* PtZnZr6 (space group Pm-3): DFT-r2SCAN E_form -0.36 eV/atom